First-principles data

Zr3Te2 (space group I4/mmm, #139), under biaxial strain of -1.5% in the (001) plane by r2SCAN+D3(BJ) -> electronic density of states near the Fermi level (within about 0.2 eV) 0.446 states/eV per atom, strain energy E_s 7.763 meV per atom, mean in-plane normal stress in the tension-positive convention -3.280 GPa
Zr4CoSi4 (space group C2/m, #12) by OFR2 -> calculated band gap E_g 0.00 eV